First-principles data

crystal & symmetry & system & functional & remark & result \\
\hline
MnFeCoNi$_{5}$ & No. 123 & - & r2SCAN+rVV10 & - & near-Fermi-level density of states (DOS, window half-width ≈ 0.4 eV) 0.589 states/eV per atom; spin polarisation of the electronic states near the Fermi level -47.12 %; maximum spin magnetic moment on a single atom 3.476 μB \\
MgRh6As4 & P-6m2 & - & r2SCAN & - & near-Fermi-level density of states (DOS, window half-width ≈ 0.4 eV) 0.456 states/eV per atom \\
zinc-blende Sn$_{0.5}$Ge$_{0.5}$ & - & - & SCAN & - & near-Fermi-level density of states (DOS, window half-width ≈ 0.4 eV) 0.053 states/eV per atom \\
TiTaSi$_{4}$ & No. 22 & - & WC & - & near-Fermi-level density of states (DOS, window half-width ≈ 0.4 eV) 0.275 states/eV per atom \\
C14 ScRu$_{2}$ & - & neutral vacant Ru site (Vac$_{Ru}$) (site 1 of 2), 36-atom host supercell & vdW-DF-cx & - & near-Fermi-level density of states (DOS, window half-width ≈ 0.4 eV) 1.037 states/eV per atom \\
SrCu2O3 & Pmmn & - & WC & - & near-Fermi-level density of states (DOS, window half-width ≈ 0.4 eV) 0.310 states/eV per atom \\
ordered TiS$_{0.5}$SeTe$_{0.5}$ & No. 156 & Sb atom occupying a Ti lattice site (Sb$_{Ti}$) (next to 3 Se and 3 Te), 1 in every 8 substituted & rev-vdW-DF2 & - & near-Fermi-level density of states (DOS, window half-width ≈ 0.4 eV) 0.580 states/eV per atom \\
Ba$_{2}$CuO$_{2}$Se & No. 123 & neutral vacant Cu site (Vac$_{Cu}$), 24-atom host supercell & PBE & doubtful & near-Fermi-level density of states (DOS, window half-width ≈ 0.4 eV) 0.346 states/eV per atom \\